First-principles data

At the DFT-r2SCAN level, N on O's site next to Si on In's site in bixbyite In2O3 in Ia-3 (charge 0, on the In site with 6 O at 2.13 to 2.23 Å) (remark: such values missed their lab check, which had only other elements) shows an In 3d E$_B$(defective) − E$_B$(pristine) in the initial-state picture for an atom 2.7 Å from the defect centre of -0.41 eV, an indium 3d initial-state core-level shift (CLS) in binding energy with respect to the pristine crystal, for the one atom with the lower value among 2 inequivalent types 2.8 Å from the center of the defect of -0.21 eV, an initial-state ΔE$_B$(In 3d) w.r.t. perfect crystal (one atom at r = 2.8 Å from defect center, higher-valued of 2 site types at this r) of -0.14 eV, an In 3d E$_B$(defective) − E$_B$(pristine) in the initial-state picture for an atom 3.8 Å from the defect centre of 0.42 eV and an In 3d E$_B$(defective) − E$_B$(pristine) in the initial-state picture for an atom 3.9 Å from the defect centre of 0.40 eV.